When the recoil ejection of H from the surface of Si(100)(2×1) with H–Si–Si–H dimers after taking up 2.5 × 10¹⁴ HCl/cm² (T = 0 K, cell area A = 1.18 nm², E_recoil = 4.171 eV, outward and ⊥ surface, H bound to 1 surface Si, height −0.32 Å relative to the topmost atom, single trajectory) is calculated with r²SCAN molecular dynamics, the maximum restoring force on the H atom is 2.88 eV/Å, the outward z-displacement of H at max. force is 0.97 Å, the polar ejection angle θ as the H clears the surface is 39 degrees, the in-plane E_k of the H recoil as it escapes the surface is 0.14 eV, the lattice kinetic energy as the departing H atom clears the slab is 0.09 eV and the maximum slab-atom displacement d_max as the H clears the surface is 0.15 Å.